HSE06 gives Cs$_2$TlCl$_3$ (Immm, #71) (+1.5% equibiaxial strain in (001)) a calculated band gap of 5.0 eV.
HSE06 gives Cd2HgZnS4 (R3m) (+2% uniaxial strain along [1-100]) a calculated band gap of 1.5 eV.
r2SCAN gives zincblende Si$_{0.5}$Ge$_{0.5}$ (ε_[110] = +0.75%, uniaxial) a calculated band gap of 0.7 eV. In the lab, Si0.5Ge0.5 (alloy, amorphous) shows an optical gap of 1.45 eV (film, hydrogenated a-Si,Ge:H, about 50 at.% Ge, glow discharge, Tauc plot).
HSE06 gives TlAuI$_2$ (C2/m, #12) (ε_[001] = -1%, uniaxial) a calculated band gap of 2.3 eV.
MVS gives ordered Sn$_{0.25}$Ge$_{0.75}$Se$_2$ (P$\bar{4}$, #81) a calculated band gap of 2.2 eV.
PBEsol predicts that zincblende InP (F$\bar{4}$3m, #216) has a calculated band gap of 0.6 eV. Experimentally, it has a band gap of 1.35 eV (sphalerite, at Γ).
HSE12s gives MgZn$_2$SeTe$_2$ (P3m1, #156) a calculated band gap of 1.6 eV.
HSE06 gives RbKPdBr3Cl (Pm) a calculated band gap of 2.8 eV.